SCAN gives tetragonal Ir2Pd [#139] (-0.8% biaxial strain in the (001) plane) a mean atomic volume of 13.9 Å^3/atom.

MACE-MPA-0 (machine-learned potential) gives monoclinic Pt3IrGeSi3 [#6] (at 16 GPa) a mean atomic volume of 14.4 Å^3/atom.